Computed values

compound  symmetry  system  functional  result  observed
ZrPSe  No. 129  -  r2SCAN+rVV10  volume 19.6 Å³/atom  -
Ni2Si  Pnma  (013) surface, no spin  r²SCAN  vacuum work function 5.10 eV  Ni2Si (Pnma): work function = 4.94 eV